First-principles data

## akimotoite (MgSiO$_3$)
DD-RSH-CAM results
calculated band gap: 10.42 eV
experimental value: MgSiO3 (enstatite, Pbca): band gap = 8.8 eV (300 K, normal-incidence specular reflectance)

## InGa$_2$B$_2$P$_5$ (R3m)
DFT (r2SCAN) results
calculated band gap: 0.37 eV

## Al$_4$P$_3$As (P$\bar{4}$m2), under uniaxial strain of +1.6% in the [100] direction
OFR2 results
calculated band gap: 1.48 eV

## Ta3Nb3S4 (Amm2)
HSE06+D3(BJ) results
remark: doubtful: it relaxed to a cell whose proportions differ from the given one's by over 8%
calculated band gap: 0.00 eV

## Au$_5$InP (P4/mmm)
hybrid DFT (HSE06) results
calculated band gap: 0.00 eV

## IrSnTe (P2$_1$/c), -3% (001) biaxial strain
DFT (LDA) results
remark: doubtful: the gap is so narrow that the bands may be crossed or inverted
calculated band gap: 0.10 eV

## Au$_3$AgZn$_4$ (R$\bar{3}$m), applied [0001]–[11$\bar{2}$0] shear of +1.12%
HSE03 results
calculated band gap: 0.00 eV

## LuSc$_2$S$_4$ (C2/m)
hybrid DFT (HSE06) results
calculated band gap: 0.00 eV

## TaV2W3 (Amm2)
DFT (LDA) results
calculated band gap: 0.00 eV

## Ta$_3$CN$_2$ (Ima2)
hybrid DFT (HSE06) results
calculated band gap: 0.00 eV

## Mg$_2$ZnAl (P6$_3$/mmc)
DFT (r2SCAN) results
calculated band gap: 0.00 eV

## CdZrSeO$_6$ (P312), cell parameters taken from CdTiSeO$_6$
evGW0@r2SCAN results
calculated band gap: 4.06 eV

## Sn$_2$HfSiS$_2$Se$_6$ (Cm)
HSE06+D3(BJ) results
calculated band gap: 0.98 eV

## quartz (SiO$_2$) (P3$_2$21)
SOGGA11-X results
calculated band gap: 9.64 eV
experimental value: band gap = 9.0 eV (quartz, approximate)

## BNbO$_4$ (F$\bar{4}$3m)
evGW@r2SCAN results
calculated band gap: 7.49 eV

## alpha-WC, under uniaxial strain of +2.4% in the [0001] direction
HSE12+SOC results
calculated band gap: 0.00 eV
experimental value: unstrained WC (P-6m2): band gap = 0 eV (a metal, no gap)